DFT results

HSE06 ΔSCF on r²SCAN+rVV10 geometries run on bare (-111) surface of monoclinic ZrO2, F atom (in F5W; bonded to W, and to Zr of the surface; F-W 2.08 Å, F-surface Zr 2.14 Å) of reacted WF6 (split into F5W (on O and Zr) and F (on Zr)), coverage 0.75 per nm² (remark: not checked against measurements; other products may be lower) finished: chemical shift ΔEb of the fluorine 1s binding energy relative to fluorine bonded to tungsten in WF6 vapour = -3.47 eV
LAK with a full core hole on r²SCAN geometries run on amorphous oxide of In and Ga in the atomic ratio 1:1, O atom (neighbours Ga at 1.82 Å (which has 4 O), Ga at 1.93 Å (5 O), In at 2.20 Å (5 O)), defect-free, quenched sample 2, 1 eV broadening, energy scale calibrated to ZnO's measured peak (remark: such values missed their lab check; a learned potential made the glass) finished: O K-edge XANES onset energy at σ = 0.25 Mb = 532.25 eV, normalized first moment of the O K-edge XAS spectrum over 528–548 eV = 538.82 eV, O K-edge XANES peak energy (peak 1 of 4) = 533.8 eV, O K-edge XAS peak position (peak 2 of 4) = 534.9 eV, photon energy at the 3rd of 4 O K-edge absorption maxima = 540.1 eV, energy of the 4th of 4 peaks in the oxygen K-edge X-ray absorption spectrum = 545.5 eV
PBE0-D3(BJ)//ωB97X-D3(BJ) run on oxidative addition reaction MoBr4 + NH3 → MoH(NH2)Br4 in the gas phase (remark: the same calculation in ωB97M-V missed its lab check on transition metals' reaction enthalpies) finished: ΔHr(T = 298 K) = 96.1 kJ/mol
ωB97M-V/C-PCM//B3LYP-D4 run on the aqueous cleavage of the Si-O bond of Si(OH)3-OH by water (helped by H3PO4), 3 further explicit waters, etchant at 1 mol/L, associative path (remark: this method missed its lab check) finished: Gibbs free energy barrier at 25 °C (largest rise from the reactants or any preceding minimum) = 94.2 kJ/mol, log10 of the per-bond transition state theory rate in s⁻¹ at 25 °C in 1 M etchant = -3.7
optB88-vdW//r²SCAN+rVV10 run on bare Cu(111), reaction [C6H6N]* + HfCp(NMe2)3 → NMe2* + [C6H6N]Hf(C5H5)(NMe2)2 (HfCp(NMe2)3 = (cyclopentadienyl)tris(dimethylamido)hafnium) at a full inhibitor layer of aniline (bound by aniline → C6H6N* + ½ H2; 5.4 per nm²), less one molecule per cell,, 1.48 nm² cell (remark: not checked against measurements; a surface atom is drawn up, over an unknown barrier) finished: energy change of reaction from isolated reactants to adsorbed products = 0.10 eV, net reaction energy with reactants and products at infinite separation = 1.17 eV
r²SCAN+rVV10 run on cerium-doped tetragonal-phase HfO2 (P42/nmc), doping level 6.25% of cation sites, clamped to the polar phase's (111) plane at -3% biaxial strain, in its own lowest orientation, one quasi-random Hf30Ce2O64 cell (remark: the tetragonal cell is distorted, and is tetragonal only on average) finished: volume per cation = 34.36 Å^3, (σxx + σyy)/2 with z along the plane normal, tensile positive = 1.3 GPa
PBEsol + Landauer transport run on C at the (11-24)[1-100] symmetric tilt grain boundary in hcp Ru, interstitial, 3.1 solute atoms per nm² (remark: the same calculation in r2SCAN missed its lab check on pure metals' clean boundaries; may not be converged) finished: impurity-induced excess boundary resistance (resistance × area) = -0.137 fΩ m², specific resistance = 0.604 fΩ m², mean electron reflection probability = 51.4 %, G/A (Landauer) = 0.8512 ×10¹⁵ S/m²
r2SCAN run on amorphous oxide of Ga and Zn in the atomic ratio 1:1, Ga atom (bonded to 4 O; 3.76 Å from the defect) at an O vacancy (charge 0; the missing O was bonded to 2 Ga and 1 Zn; nearest metals Ga at 1.4 Å, Zn at 1.8 Å, Ga at 2.1 Å, Ga at 3.3 Å and Zn at 3.3 Å) (remark: not checked against measurements; a learned potential made the glass; with the core hole its sign may differ) finished: initial-state Ga 1s core-level binding energy shift relative to the Ga average in the defect-free film = 0.04 eV, initial-state ΔBE(Ga 1s) vs. the same atom without the defect = -0.05 eV